Calculations on the removal of one surface atom as SiCl3(g) on Si(111) with a full top-site Cl termination (one Cl per top Si atom) after adsorbing 3.5 Cl per nm² (A = 1.15 nm² per surface cell) with rev-vdW-DF2//r²SCAN+rVV10 (remark: not checked against measurements; a rebuilt layer, which a real surface needn't reach; an upper bound) yield a removal energy at the easiest site found, with any ligands taken from the surface of 2.22 eV.